Computed values

crystal; case; theory; remark; result
the reaction RuCp2* → Ru(Cp)* + (Cp)* on Ru(0001) precovered with 3.8 NH per nm²; 1.59 nm² cell; harmonic transition-state theory on rev-vdW-DF2; "this method missed its lab check on clean surfaces' barriers; the saddle is mainly another motion than the bond's breaking; may be too fast, as any rise to the separated fragments isn't counted"; "log10 of the forward rate coefficient in s⁻¹ at 200 °C -0.8; log10 of the forward rate coefficient in s⁻¹ at 300 °C 1.5; log10 of the forward rate coefficient in s⁻¹ at 400 °C 3.2; decadic logarithm of the reactive sticking coefficient at 300 °C in the absence of blocking by the layer -8.8"
formation of NH2* and HCl* from NH3* and Cl* on the nitrogen-terminated (10-11) facet of ε-TaN; -; harmonic transition-state theory on r²SCAN+rVV10//rev-vdW-DF2; "the same calculation in rev-vdW-DF2 missed its lab check on barriers; freeing the products takes more than this barrier; only an estimate, as no saddle converged; a reactant or product has no intact minimum"; "200 °C forward rate constant per site at unit coverages, log10(k/s⁻¹) -7.3; 300 °C forward rate constant per site at unit coverages, log10(k/s⁻¹) -3.6; 400 °C forward rate constant per site at unit coverages, log10(k/s⁻¹) -1.0"